First-principles data

compound  space group  method  result
gahnite (zinc aluminate)  -  r2SCAN meta-GGA  electric field gradient V_zz at Zn 0.00 ×10²¹ V/m²; electric field gradient V_zz at Al -0.88 ×10²¹ V/m²; Al quadrupolar asymmetry parameter η_Q 0.00; Al NQCC (absolute value) 3.12 MHz; highest NQR transition frequency for Al 0.936 MHz; electric field gradient V_zz at O 1.57 ×10²¹ V/m²
Sc4TiAl5  P4/mmm  r2SCAN meta-GGA  calculated electronic band gap 0.00 eV